crystal	functional	result
SiH$_2$N(C(CH$_3$)(NCH$_3$))(CH$_3$) on the CoSi(100) surface terminated by both Co and Si	rev-vdW-DF2	shortest N–Co bond length between adsorbate and surface 1.96 Å; shortest N–Si bond length between adsorbate and surface 2.00 Å; shortest Si–Co bond length between adsorbate and surface 2.18 Å; shortest Si_ads–Si_surf distance 2.78 Å; d$_{max}$(C-N) within the adsorbate 1.49 Å; C–C bond length in the adsorbate 1.50 Å
Si(CH$_3$)(N(C(CH$_3$)(NCH$_3$))(CH$_3$)) on Co(0001)	rev-vdW-DF2	shortest N–Co bond length between adsorbate and surface 2.01 Å; shortest Si–Co bond length between adsorbate and surface 2.20 Å; d$_{max}$(C-N) within the adsorbate 1.48 Å; C–C bond length in the adsorbate 1.50 Å; internal N-Si bond length of the adsorbate 1.92 Å; internal Si-C bond length of the adsorbate 1.89 Å